First-principles data

compound  case  functional  remark  result
shorted capacitor of tetragonal (P4mm) BaTiO3 (001) on SrO-ended SrRuO3(001) and under TiN(001)  17 cation planes thick, ending in TiO2, cubic perovskite SrRuO3 and rock-salt TiN strained to fit the film, abrupt single-domain model, polarized away from the top interface, reached by spontaneous reversal from the opposite polarity, at the interface that the polarization points toward  r²SCAN+rVV10  not checked against measurements; the top electrode is strained by up to 6.1%  distance from the film's outermost cations to the electrode's first plane 1.87 Å; buckling of the electrode's first plane 0.13 Å; Bader charge of the nearer half of the electrode 0.17 e/nm²; mean Bader charge of the film's outermost O -1.32 e; greatest height of the film's O beyond its outermost cations -0.11 Å
a-InGaZnO (In:Ga:Zn = 2:1:2)  Zn atom (bonded to 3 O; to 4 O without the defect; 2.65 Å from the defect) at an O vacancy holding two H (charge 0; as two H on metals; the missing O was bonded to 2 In and 1 Zn; nearest metals Zn at 2.0 Å, In at 2.1 Å, Zn at 2.9 Å, In at 3.1 Å and Zn at 3.4 Å)  r2SCAN meta-GGA  not checked against measurements; a learned potential made the glass; includes a lasting rearrangement of the glass; with the core hole its sign may differ  initial-state Zn 1s binding-energy shift (relative to its element's mean in the defect-free film) 0.87 eV; initial-state Zn 1s binding-energy shift (relative to the same atom without the defect) 0.94 eV
Si₃N₄(0001) (β phase) covered by NH₂ at 6.0 per nm² and NH at 6.0 per nm²  etch step (*N)2(*NH)SiF + HF(g) + HF(g) → (*N)(*NH)SiF2 + *NH + HF(g) (HF breaking the Si-N back bond (to *N), with a second HF as the proton's relay), simulation cell with a 1.50 nm² cross-section parallel to the surface  ωB97M-V//r²SCAN+rVV10  r2SCAN+rVV10 missed its lab check on barriers; a barrierless path may exist; a better way to the gas may need less; a higher saddle may lie on the way; the saddle covers only part of the step  overall barrier (largest rise from any state to a later one, desorption included) 1.55 eV
bare TiN (100) substrate  surface Ti atom (bonded to 5 N, and to Cl of the adsorbate; 0.1 Å below the adsorbate-free surface's top heavy atom; one of 3 alike) beside the adsorbed product of the step ZrCl4 → ZrCl3* + Cl*, coverage 0.86 × 10¹⁴ cm⁻²  r²SCAN on r²SCAN+rVV10 geometries  the product may have lower forms  Bader charge of Ti (ground state) 1.80 e; Bader charge of Ti (with the core hole, counting its charge) 1.42 e; range of the initial-state Ti 2p3/2 shifts over the like atoms (highest less lowest) 0.18 eV